{"formula": "Bi2Te2S(0001) with a SrNb2O6(011) overlayer", "xc": "r²SCAN+rVV10", "ideal work of separation [J/m2]": 0.312, "shortest distance across the interface [Å]": 2.85, "dipole-induced potential shift at the interface [eV]": -0.395}
{"formula": "Fm-3m Ac(111) on R-3m RbLuSe2(11-20), fit 2", "xc": "r²SCAN+rVV10", "remark": "this method failed a lab check: work of separation", "ideal work of separation [J/m2]": 0.874}
{"formula": "SrBi2Ta2O9(100) with an Ar(100) overlayer", "xc": "r²SCAN+rVV10", "ideal work of separation [J/m2]": 0.163, "shortest distance across the interface [Å]": 3.26, "dipole-induced potential shift at the interface [eV]": -0.375}
{"formula": "Rb2CaH4(001) with a Na(100) overlayer", "xc": "r²SCAN+rVV10", "remark": "this method failed a lab check: work of separation", "ideal work of separation [J/m2]": 0.202}
{"formula": "I-4 InPS4(100) on P-3m1 HfS2(0001)", "xc": "r²SCAN+rVV10", "ideal work of separation [J/m2]": 0.147, "shortest distance across the interface [Å]": 3.34, "dipole-induced potential shift at the interface [eV]": -0.0499}
{"formula": "Pnnm In4Se3(010) on P63/mmc SrCuAs(10-10)", "xc": "r²SCAN+rVV10", "ideal work of separation [J/m2]": 0.469, "shortest distance across the interface [Å]": 2.54, "dipole-induced potential shift at the interface [eV]": 0.443}
{"formula": "P6/mmm LaCu2(10-11) on Pnma TiSi(001), fit 2", "xc": "r²SCAN+rVV10", "ideal work of separation [J/m2]": 2.42, "shortest distance across the interface [Å]": 2.27, "contact potential difference (CPD) [eV]": -0.795}
{"formula": "AlAs(110) with a RbLaO2(10-14) overlayer", "xc": "r²SCAN+rVV10", "ideal work of separation [J/m2]": 0.730, "shortest distance across the interface [Å]": 1.73, "dipole-induced potential shift at the interface [eV]": -2.19}
{"formula": "AgScO2(01-12) with an YOF(0001) overlayer, lattice match 2", "xc": "r²SCAN+rVV10", "ideal work of separation [J/m2]": 0.749, "shortest distance across the interface [Å]": 2.17, "dipole-induced potential shift at the interface [eV]": -0.0740}
{"formula": "PtSn(10-10) with an YGa2(10-11) overlayer", "xc": "r²SCAN+rVV10", "ideal work of separation [J/m2]": 1.94, "shortest distance across the interface [Å]": 2.61, "contact potential difference (CPD) [eV]": -0.361}
{"formula": "R-3m KLaTe2(11-20) on Fd-3m Si(100)", "xc": "r²SCAN+rVV10", "ideal work of separation [J/m2]": 0.954, "shortest distance across the interface [Å]": 2.58, "dipole-induced potential shift at the interface [eV]": -1.79}
{"formula": "SrNb4O6(001) with a NbPd3(001) overlayer", "xc": "r²SCAN+rVV10", "ideal work of separation [J/m2]": 1.76, "shortest distance across the interface [Å]": 2.13, "contact potential difference (CPD) [eV]": 3.16}
{"formula": "BaSnO3(110) with a CsBr(110) overlayer, lattice match 4", "xc": "r²SCAN+rVV10", "ideal work of separation [J/m2]": 0.481, "shortest distance across the interface [Å]": 2.87, "dipole-induced potential shift at the interface [eV]": -1.16}
{"formula": "LaInO3(100) with a Nb2Se(100) overlayer", "xc": "r²SCAN+rVV10", "remark": "this method failed a lab check: work of separation", "ideal work of separation [J/m2]": 1.54}
{"formula": "β-W(111) with a Pd(111) overlayer", "xc": "r²SCAN+rVV10", "ideal work of separation [J/m2]": 5.50, "shortest distance across the interface [Å]": 2.53, "contact potential difference (CPD) [eV]": 0.893}
{"formula": "WC(11-20) with a Mo5Si3(101) overlayer", "xc": "r²SCAN+rVV10", "ideal work of separation [J/m2]": 5.12, "shortest distance across the interface [Å]": 2.10, "contact potential difference (CPD) [eV]": -0.340}
{"formula": "RuAs2(101) with a VRh3(100) overlayer, lattice match 2", "xc": "r²SCAN+rVV10", "remark": "this method failed a lab check: work of separation", "ideal work of separation [J/m2]": 4.08}
{"formula": "monoclinic BiVO4(11-1) with a Cu2MgSiSe4(010) overlayer", "xc": "r²SCAN+rVV10", "ideal work of separation [J/m2]": 0.379, "shortest distance across the interface [Å]": 1.95, "dipole-induced potential shift at the interface [eV]": 0.562}
{"formula": "CaO(100) with a LiZnP(110) overlayer", "xc": "r²SCAN+rVV10", "ideal work of separation [J/m2]": 0.729, "shortest distance across the interface [Å]": 1.86, "dipole-induced potential shift at the interface [eV]": 1.63}
{"formula": "GaAs(100) with a NaLuS2(10-14) overlayer, lattice match 2", "xc": "r²SCAN+rVV10", "ideal work of separation [J/m2]": 0.852, "shortest distance across the interface [Å]": 2.50, "dipole-induced potential shift at the interface [eV]": -1.09}
{"formula": "I4/mmm In(001) on I4/mcm Fe2B(001), fit 3", "xc": "r²SCAN+rVV10", "ideal work of separation [J/m2]": 1.83, "shortest distance across the interface [Å]": 2.36, "contact potential difference (CPD) [eV]": -1.55}
{"formula": "Ti5Si3(10-10) with a Sn(100) overlayer, lattice match 4", "xc": "r²SCAN+rVV10", "ideal work of separation [J/m2]": 3.00, "shortest distance across the interface [Å]": 2.73, "contact potential difference (CPD) [eV]": 0.457}
{"formula": "KHoS2(10-14) with an Au(110) overlayer", "xc": "r²SCAN+rVV10", "remark": "this method failed a lab check: work of separation", "ideal work of separation [J/m2]": 1.10}
{"formula": "P-43n Ag3PO4(100) on P63mc InN(11-20)", "xc": "r²SCAN+rVV10", "ideal work of separation [J/m2]": 1.61, "shortest distance across the interface [Å]": 2.17, "dipole-induced potential shift at the interface [eV]": 0.306}